Simulation summary

When bulk NiSi (Pnma) is measured, the band gap is 0 eV (metallic, no gap). DFT (PBEsol) gives the (100) face of orthorhombic NiSi (Pnma, #62) (slab thickness = 10.2 Å) a calculated band gap of 0.00 eV.
DFT (LDA) predicts that Pt2O2SeS (Pm, #6) (remark: doubtful: it includes the strain energy of another functional's geometry) has an energy of mixing from PtOSe and PtOS in the P3m1 structure of -0.352 meV/atom.
PET-OMat-S (machine-learned potential) predicts that a neutral Co vacancy (V_Co) (site 3 of 4) in TiTa2NbCo8 (P3m1, #156) (36-atom supercell, referenced to the pure elements) has a defect formation energy of 1.82 eV.
DFT (PBEsol) gives the (0001) face of C40 VSi2 (P6422, #181) (slab thickness = 8.4 Å) a mean distance to the nearest neighbour of 2.465 Å, a distance between the film's outermost nuclei of 6.425 Å and a shortest distance between two atoms of 2.421 Å.